We ran HSE06 on the (110) surface of TiVC [I41md] (8.5 Å film) and found that its WF is 4.17 eV.